First-principles data

Crystal	Symmetry	System	Functional	Cell volume per atom [Å^3/atom]
rhombohedral Cs3K2AuSb2	R-3m, No. 166	+1.2% biaxial strain parallel to (0001)	DFT (r2SCAN)	42
tetragonal Sc2ZrZn	P4/mmm, No. 123	-	mBEEF	21